Calculated properties

Compound, System, Method, Remark, Difference between the polarities in the two interfaces' mean electron barrier (polarized up minus down) [eV], Energy difference between the polarities (polarized up minus down) [J/m²]
short-circuited TaN(111)/Hf0.5Zr0.5O2(001)/TaN(111) capacitor with a polar Pca2_1 film and Ta-terminated electrodes, "8 cation planes thick, ordered alloy, rock-salt TaN strained to fit the film, abrupt single-domain model, polarization counted from cubic fluorite, with 1/2 H added for each outermost cation at its top interface", RPBE on r²SCAN+rVV10 geometries, not checked against measurements; an electrode reconstructed, -0.33, -0.32